Computed values

Within DFT-LDA, a neutral Ga-on-As antisite in chalcopyrite GaAlAs2 (space group I-42d) (40-atom cell, from the pure elements) (remark: doubtful: it includes the strain energy of another functional's geometry) is found to have a formation energy of 2.63 eV. Within optB88-vdW, a neutral Cl self-interstitial in tungsten chloride (WCl$_{4}$) (space group No. 12) (40-atom supercell, Cl-rich conditions) (remark: doubtful: it includes the strain energy of another functional's geometry) is found to have a formation energy of 0.97 eV. Within MS-PBEl, a neutral O vacancy (site 2 of 3) in SrPbSn2O6 (space group Imm2) (30-atom cell, from the pure elements) (remark: doubtful: it includes the strain energy of another functional's geometry) is found to have a formation energy of 3.86 eV. Within PET-MAD-S 1.6+D3(BJ) (machine-learned potential), a neutral S-on-Sn antisite (site 2 of 2) in Zr2Sn3S10 (space group P-3m1) (45-atom cell, from the pure elements) is found to have a formation energy of 3.39 eV.